| compound | case | method | remark | result |
|---|---|---|---|---|
| amorphous HfO$_2$ with 6.7 F/nm² | ligand transfer F* + SiHCl(CH3)2 → H* + SiFCl(CH3)2, which hands H to a top Hf atom (originally bonded to 5 F and 1 O), 1.19 nm² cell | RPBE//r2SCAN+rVV10 | r2SCAN+rVV10 missed its lab check on barriers; a higher saddle may lie on the way; one patch of a glass that a learned potential made; the barrier may be largely the molecule's release from another site; the surface is metastable, as it has a lower form | reverse barrier from the adsorbed products -0.04 eV |
| Ge(111), with one H on each top Ge atom | etch step (*Ge)GeF3 + H2O(g) → *GeH + GeF3(OH)(g) (H2O breaking the last Ge-Ge back bond; once the site has reacted with 2 HF), 1.25 nm² cell | rev-vdW-DF2//r2SCAN+rVV10 | r2SCAN+rVV10 missed its lab check on barriers; may include the relief of strain in an etched pit | reverse barrier from the adsorbed products 1.30 eV |
| (101)-oriented alpha-cristobalite SiO$_2$ with a silanol number of 4.9 OH/nm2 (all single silanols) | reaction Ge-O-H* + SiH3(NiPr2) → Ge-O-SiH3* + HNiPr2 (next cycle's ligand exchange; following O-H* + GeCl4 → O-GeCl3* + HCl and then O-GeCl3* + H2O → O-GeCl2(OH)* + HCl and then O-GeCl2(OH)* + H2O → O-GeCl(OH)2* + HCl and then O-GeCl(OH)2* + H2O → O-Ge(OH)3* + HCl; the grafted Ge is bonded to one O of the surface), 1.63 nm² cell | r2SCAN+rVV10 | this method missed its lab check on barriers; a higher saddle may lie on the way; the saddle covers only a later part of the step; the saddle covers only part of the step | reverse barrier from the adsorbed products 0.45 eV |
| adsorbate-free Al(111) | reaction MoO2Cl2 → MoOCl2* + O* (dissociative adsorption), 1.10 nm² cell | r2SCAN+rVV10 | this method missed its lab check on barriers; a barrierless path may exist; a higher saddle may lie on the way; a lower path may exist; other bonds change too; the saddle covers only a later part of the step; the saddle covers only part of the step | reverse activation barrier E$_a$(rev) 1.14 eV |
| (110)-oriented InP with a clean surface | etch step *InCl2 + Cl2(g) → *InCl2-Cl + Cl (on 1 P), where Cl is shared with In (Cl2 splitting its Cl-Cl bond; once the site has reacted with 2 Cl2), 1.47 nm² cell | r2SCAN+rVV10 | not checked against measurements; a barrierless path may exist; a higher saddle may lie on the way; a lower path may exist; the reference surface relaxed to a lower form; the saddle covers only a later part of the step; the saddle covers only part of the step | barrier height for the reverse reaction 0.17 eV |
| otherwise clean AlN(10$\bar{1}$0) | reaction N2H4(g) + H* → N2H3* + H2(g) (exchange with a surface group; the molecule's H atom bonds to the surface group's H atom, and the rest of the molecule stays on the surface) at a surface Al atom, 1.23 nm² cell | HSE06-D3(BJ)//r2SCAN+rVV10 | not checked against measurements; a higher saddle may lie on the way; the barrier may be largely the molecule's release from another site; the saddle covers only a later part of the step; the saddle covers only part of the step; the saddle may be that of another motion | reverse barrier from the adsorbed products 0.03 eV |
| an O vacancy near the interface of SiO2 on the polar faces of 4H-SiC | 5.2 Å into the amorphous SiO2 from interface 1, the Si face, (0001), of 4H-SiC against SiO2, total charge 0, reaction: Si-Si + NH3 → Si-NH2 + H-Si | DFT (r2SCAN) | one path at one site in one model; an end point may not be fully relaxed; more than one step, with one saddle converged; not checked against measurements | backward barrier 2.35 eV |
| unsaturated bond on a Si atom bonded to three other Si atoms, close to the interface of HfO$_2$ on Si(001) | 0.7 Å into the Si from interface 2, the lower (001) face of Si against HfO2, total charge -1, reaction: Si-H + H in a bond of the channel → bare Si + H2 | DFT (r2SCAN) | one path at one site in one model; only one step of a longer route, starting from an intermediate; the products have a lower arrangement; the same calculation in HSE06 missed its lab check | backward barrier 0.77 eV; ΔE$_{rxn}$ 0.16 eV |
| Mo(110) with 8.0 F per nm² on its terrace | etch step *MoF5 + *F → MoF6(g) (the Mo is an adatom, and takes F from the terrace), 1.12 nm² cell | rev-vdW-DF2//r2SCAN+rVV10 | not checked against measurements; a higher saddle may lie on the way; a lower path may exist; the product is barely a minimum; the saddle may be that of another motion | reverse barrier from the adsorbed products 0.01 eV |
| bare wurtzite ZnO(10-10) | reaction Sn(NMe2)4 → Sn(NMe2)3* + NMe2* (dissociative adsorption), 1.34 nm² cell | RPBE//r2SCAN+rVV10 | r2SCAN+rVV10 missed its lab check on barriers; a lower path may exist; charge probably enters the slab's conduction band, so it's sensitive to the k-mesh and method; crowded by its periodic images; the saddle may be that of another motion | reverse activation barrier E$_a$(rev) 0.71 eV |
| HfF$_4$ (100) surface | ligand transfer F* + SiCl4 → Cl* + SiFCl3, which hands Cl to a top Hf atom (originally bonded to 6 F; already with 2 Cl in place of as many F), 1.52 nm² cell | rev-vdW-DF2//r2SCAN+rVV10 | r2SCAN+rVV10 missed its lab check on barriers; other bonds change too | reverse barrier from the adsorbed products 1.34 eV |
| bare (010) surface of β-Ga$_2$O$_3$ | ligand transfer O* + CCl4 → O-CCl3* + Cl*, which hands Cl to a top Ga atom (originally bonded to 3 O), 1.37 nm² cell | RPBE//r2SCAN+rVV10 | not checked against measurements; includes a rearrangement of the surface; its electronic state is in doubt; the path was followed in a higher electronic state; the surface is metastable, as it has a lower form | barrier height for the reverse reaction 2.72 eV |
| ordinary Si-Si bond near the interface between SiO$_2$ and Si(001) (model 3) | 1.6 Å into the Si from interface 1, total charge 0, reaction: Si-Si + H2S → Si-SH + H-Si | HISS | one path at one site in one model; an end point may not be fully relaxed; more than one step, with one saddle converged; the products have a lower arrangement; not checked against measurements | backward barrier 1.14 eV |
| a Si dangling bond (backed by three Si) near the interface of Al2O3 on Si(001) | 0.9 Å into the Si from interface 1, the upper (001) face of Si against Al2O3, total charge +1, reaction: Si-H → bare Si + H in a nearby bond | HISS | one path at one site in one model; the products have a lower arrangement; the same calculation in HSE06 missed its lab check | backward barrier 0.61 eV |
| hydroxylated hexagonal La2O3(0001), with 10.0 OH per nm² | reaction O-Zr(NMe2)3* + H2O → O-Zr(NMe2)2(OH)* + HNMe2 (co-reactant's ligand exchange; following O-H* + Zr(NMe2)4 → O-Zr(NMe2)3* + HNMe2; the grafted Zr is bonded to one O and two OH of the surface), 1.20 nm² cell | RPBE//r2SCAN+rVV10 | r2SCAN+rVV10 missed its lab check on barriers; a higher saddle may lie on the way; the saddle covers only a later part of the step; the saddle covers only part of the step | reverse barrier from the adsorbed products -0.02 eV |
| five-coordinate site of GaF$_3$(01$\bar{1}$2) | ligand transfer F* + AlH(CH3)2 → H* + AlF(CH3)2, which hands H to a top Ga atom (originally bonded to 5 F), 2.01 nm² cell | rev-vdW-DF2//r2SCAN+rVV10 | r2SCAN+rVV10 missed its lab check on barriers; a barrierless path may exist; a higher saddle may lie on the way; a lower path may exist; the saddle covers only a later part of the step; the saddle covers only part of the step; the saddle may be that of another motion | reverse barrier from the adsorbed products 0.41 eV |
| β-Si$_3$N$_4$(0001) with 6.0 × 10^14 cm⁻² NH$_2$ and 6.0 × 10^14 cm⁻² NH | etch step (*N)2(*NH)Si(NH2) + HCl(g) + H2O(g) → (*N)2(*NH)SiCl + H2O(g) + NH3(g) (HCl replacing NH2, with H2O as the proton's relay), 1.50 nm² cell | rev-vdW-DF2//r2SCAN+rVV10 | r2SCAN+rVV10 missed its lab check on barriers; a higher saddle may lie on the way; the saddle covers only a later part of the step; the saddle covers only part of the step | reverse barrier from the adsorbed products 1.44 eV |
| clean InAs (111)B substrate with the (2×2) surface structure | reaction In(CH3)3(g) → In(CH3)2* + CH3* (dissociative adsorption) at two atoms of one trimer (bare As and bare As), 1.92 nm² cell | r2SCAN+rVV10 | this method missed its lab check on barriers; other bonds change too | reverse activation barrier E$_a$(rev) 0.98 eV |
| otherwise H-covered Si(001)-2×1 | reaction GeH3* + H* → GeH2* + H2(g) (elimination from an adsorbed fragment; the group's H leaves with the other site's H) at neighbouring atoms of two dimers in one row (Ge-GeH3 and Ge-H), 2.36 nm² cell | RPBE//r2SCAN+rVV10 | not checked against measurements | reverse activation energy, taken as the largest rise from a minimum to a saddle point 1.37 eV |
| bare Ta(110) | reaction NMe2* → MeN=CH2* + H* (ligand's decomposition on a metal; following HNMe2 → NMe2* + H), 1.23 nm² cell | RPBE//r2SCAN+rVV10 | other bonds change too; the saddle may be that of another motion; the starting surface has a lower form | reverse activation barrier E$_a$(rev) 2.55 eV |
| H-terminated 4H-SiC(0001) with bilayer steps | reaction SiH4(g) + H* → SiH3* + H2(g) (exchange with a surface group; the molecule's Si atom gives one of its own H atoms to the leaving group, and takes the surface's) at a surface C atom at a step's edge, 2.62 nm² cell | RPBE//r2SCAN+rVV10 | not checked against measurements; a higher saddle may lie on the way; the saddle covers only a later part of the step; the saddle covers only part of the step | reverse barrier from the adsorbed products 2.55 eV |
| LiF (100) surface | ligand transfer F* + SiCl4 → Cl* + SiFCl3, which hands Cl to a top Li atom (originally bonded to 5 F), 1.18 nm² cell | HSE06-D3(BJ)//r2SCAN+rVV10 | r2SCAN+rVV10 missed its lab check on barriers; a higher saddle may lie on the way; a lower path may exist; the saddle covers only a later part of the step; the saddle covers only part of the step | reverse barrier from the adsorbed products 1.18 eV |
| near-interfacial V_O in an amorphous Hf$_{0.5}$Zr$_{0.5}$O$_2$/SiO$_2$ bilayer, both layers amorphous | 5.4 Å into the amorphous SiO2 from interface 1, total charge 0, reaction: Si-Si + H2 → Si-H + H-Si | r2SCAN+rVV10 | one path at one site in one model; the products have a lower arrangement; not checked against measurements | backward barrier 1.70 eV; ΔE$_{rxn}$ 1.57 eV |
| clean (0001) facet of α-Al$_2$O$_3$ | ligand transfer O* + COF2 → O-COF* + F*, which hands F to a top Al atom (originally bonded to 3 O), 1.37 nm² cell | HSE06-D3(BJ)//r2SCAN+rVV10 | not checked against measurements; a barrierless path may exist; a higher saddle may lie on the way; the saddle covers only a later part of the step; the saddle covers only part of the step | barrier height for the reverse reaction 1.29 eV |
| Si(111) terminated with one H per outermost Si atom | etch step (*Si)GeBr3 + H(g) → *Si• + GeHBr3(g) (H• breaking the last Ge-Si back bond, from the Ge side), 1.15 nm² cell | RPBE//r2SCAN+rVV10 | r2SCAN+rVV10 missed its lab check on barriers; its electronic state is in doubt; semilocal DFT tends to lower or remove radicals' barriers | reverse barrier from the adsorbed products 1.40 eV; overall activation barrier including product desorption (maximum energy increase from any state to a subsequent one) 0.36 eV |
| amorphous Si$_2$N$_2$O terminated with 1.7 NH$_2$, 3.4 OH and 3.4 NH groups per nm² | etch step (*NH)2(*O)SiF + HCl(g) → (*NH)(*O)SiClF + *NH2 (HCl breaking the Si-N back bond), at the Si that starts bonded to F at 1.59, O at 1.64, N at 1.69 and N at 1.71 Å, whose 1.71 Å bond breaks, 1.18 nm² cell | RPBE//r2SCAN+rVV10 | r2SCAN+rVV10 missed its lab check on barriers; a higher saddle may lie on the way; its edge-sharing tetrahedra may be unusually reactive; one patch of a glass that a learned potential made; one site of one small amorphous model; the saddle covers only a later part of the step; the saddle covers only part of the step; the surface is metastable, as it has a lower form | backward barrier 0.64 eV |
| N vacancy close to the Al$_{0.25}$Ga$_{0.75}$N(0001)/Al$_2$O$_3$ interface | 4.0 Å into the Al0.25Ga0.75N from interface 1, the Ga face, (0001), of Al0.25Ga0.75N against Al2O3, total charge +1, reaction: the N vacancy + H2 → 2 H on its cations | DFT (r2SCAN) | one path at one site in one model; the H2 is bound to the site; a doubtful saddle; no saddle lies above both ends; not checked against measurements | backward barrier 1.85 eV |
| threefold-coordinated Si atom (two Si neighbors, one O neighbor, one dangling bond) near the substrate interface in Si(001)/SiO$_2$/HfO$_2$ model 2 | 0.5 Å into the Si from interface 1, the upper (001) face of Si against SiO2, total charge -1, reaction: Si-H + H in a bond of the channel → bare Si + H2 | HISS | one path at one site in one model; the bonds that change differ from those named; an end point may not be fully relaxed; the products have a lower arrangement; the same calculation in HSE06 missed its lab check | backward barrier 1.16 eV |
| As DB [one Al, one Ga, one In back-bonded] near the Al$_2$O$_3$/As-terminated In$_{0.5}$Ga$_{0.5}$As(001) interface | 1.0 Å into the In0.5Ga0.5As from interface 2, the lower As-terminated (001) face of In0.5Ga0.5As against Al2O3, total charge 0, reaction: As-H + HCl → As-Cl + H2 | HISS | one path at one site in one model; an end point may not be fully relaxed; more than one step, with one saddle converged; the path dips below its end; not checked against measurements | backward barrier 0.73 eV |
| near-interface Ge dangling bond with two Si and one Ge back-bonds at SiO$_2$ on strain-relaxed Si$_{0.5}$Ge$_{0.5}$(001) | 0.9 Å into the Si0.5Ge0.5 from interface 1, total charge 0, reaction: Ge-H → H in one of that atom's back bonds | hybrid DFT (HSE06) | one path at one site in one model; the products have a lower arrangement; this method missed its lab check | backward barrier 0.22 eV; ΔE$_{rxn}$ 1.42 eV |
| (110)-oriented GaP with a clean surface | etch step COF2(g) → COF (on 1 P) + F (on 1 Ga) (COF2 breaking its C-F bond), 1.25 nm² cell | ωB97M-V//r2SCAN+rVV10 | not checked against measurements; the path starts from an adduct; the saddle covers only a later part of the step; the saddle covers only part of the step | barrier height for the reverse reaction 0.69 eV |
| monoclinic ZrO$_2$(001) with a bridging hydroxyl coverage of 7.5 OH/nm² | reaction O-H* + HfCl4 → O-HfCl3* + HCl (first ligand exchange), 1.07 nm² cell | RPBE//r2SCAN+rVV10 | r2SCAN+rVV10 missed its lab check on barriers; a higher saddle may lie on the way; a lower path may exist; the saddle covers only a later part of the step; the saddle covers only part of the step | reverse barrier from the adsorbed products 0.70 eV |